First-principles data

With the Boltzmann equation for a metal (r2SCAN, scaled by Ziman's formula, with PBEsol's spin-orbit correction), we obtain for ReTcB4 (space group Pmm2) a phonon-limited electrical resistivity at 77 K from the Ziman formula of 2.22 micro-ohm cm.
Calculations on HfTi2B6 (space group P6/mmm) (spin-orbit: if heavy) with the Boltzmann equation for a metal (r2SCAN, scaled by Ziman's formula, with PBEsol's spin-orbit correction) yield a phonon-limited electrical resistivity at 77 K from the Ziman formula of 0.30 micro-ohm cm.